DFT results

r²SCAN+D3(BJ)-ATM predicts that Sc3Ga2Al2N7 (R3m) (+1.2% uniaxial strain along [11-20]) has a directionally averaged hole effective mass (harmonic mean) of 0.584 m_e, a strain energy of 1.711 meV atom⁻¹ and a uniaxial tensile stress (negative in compression) of 4.583 GPa.

r²SCAN+rVV10 gives CaPbZn2O2S2 (P3m1) (remark: doubtful) a directionally averaged hole effective mass (harmonic mean) of 0.663 m_e.

rSCAN gives rhombohedral GaCuSi2O6 (R3) ((0001) biaxial strain, ε = +2%) (remark: doubtful) a directionally averaged hole effective mass (harmonic mean) of 4.399 m_e.

r2SCAN meta-GGA gives trigonal InCdKCl6 (P312) (remark: doubtful) a directionally averaged hole effective mass (harmonic mean) of 4.749 m_e.